Relaxed structures from a DFT study of a free-standing 1.01 nm diameter [100] nanowire of TiAl (P4/mmm); indices of the four-atom cell, 20 atoms per repeat

They can include metastable forms, forms that only their symmetry keeps from distorting, and reference structures, such as a clean host or a free molecule. Many lattices were held, and may come from another functional.

A wire (10 Al and 10 Ti atoms), relaxed in PBEsol:
20
Lattice="3.9766 0 0 0 20.3 0 0 -10.15 17.5803" pbc="T F F"
Al 0 5.011 4.747
Al 1.988 6.911 4.794
Ti 1.988 4.834 6.558
Ti 0 6.989 6.586
Ti 1.988 1.197 6.726
Ti 0 2.993 6.714
Ti 1.988 8.893 6.731
Al 0 0.97 8.585
Al 1.988 2.998 8.626
Al 0 4.982 8.568
Al 1.988 6.938 8.557
Al 0 8.973 8.587
Ti 1.988 1.089 10.485
Ti 1.988 4.983 10.539
Ti 1.988 8.839 10.451
Ti 0 3.003 10.584
Ti 0 6.948 10.596
Al 1.988 3.015 12.437
Al 1.988 6.959 12.438
Al 0 4.977 12.493

A wire (10 Al and 10 Ti atoms), relaxed in r2SCAN:
20
Lattice="3.9766 0 0 0 20.3 0 0 -10.15 17.5803" pbc="T F F"
Al 0 5.063 4.739
Al 1.988 6.952 4.809
Ti 1.988 4.842 6.533
Ti 0 7.035 6.599
Ti 0 2.932 6.682
Ti 1.988 8.979 6.744
Ti 1.988 1.053 6.793
Al 0 4.97 8.539
Al 0 0.922 8.615
Al 1.988 2.97 8.604
Al 1.988 6.964 8.553
Al 0 9.028 8.601
Ti 1.988 1.041 10.496
Ti 1.988 4.972 10.527
Ti 1.988 8.89 10.463
Ti 0 2.979 10.581
Ti 0 6.966 10.585
Al 1.988 3.015 12.435
Al 1.988 6.953 12.422
Al 0 4.974 12.482

A wire (10 Al and 10 Ti atoms, net moment 3.7 μB), relaxed in r2SCAN:
20
Lattice="3.9766 0 0 0 20.3 0 0 -10.15 17.5803" pbc="T F F"
Al 0 5.056 4.693
Al 1.988 6.89 4.675
Ti 1.988 4.91 6.534
Ti 0 7.101 6.48
Ti 0 2.928 6.61
Ti 1.988 1.04 6.725
Ti 1.988 8.917 6.697
Al 0 5.017 8.521
Al 1.988 6.943 8.54
Al 0 0.983 8.642
Al 1.988 3.001 8.567
Al 0 8.93 8.616
Ti 1.988 4.999 10.483
Ti 1.988 8.772 10.525
Ti 1.988 1.128 10.567
Ti 0 3.028 10.576
Ti 0 6.964 10.69
Al 0 4.951 12.545
Al 1.988 3.121 12.552
Al 1.988 6.821 12.566
